Computed values

Formula	Case	Functional	Remark	¹⁷O quadrupole coupling constant (C_Q) [MHz]	Asymmetry parameter of the nuclear quadrupole interaction
non-crystalline InGaZnO$_4$ formed by cooling at 270 kelvin per picosecond	O atom (bonded to 1 In, 1 Ga and 1 Zn; 2.75 Å from the defect) at interstitial H (charge -1; as H on metal; nearest metals Ga at 1.6 Å, Ga at 2.2 Å, In at 2.2 Å, Ga at 2.8 Å and Zn at 3.0 Å)	r²SCAN	such values missed their lab check; a learned potential made the glass; usually not the lowest form at this charge; the sign means little, as η is near 1	4.79	0.98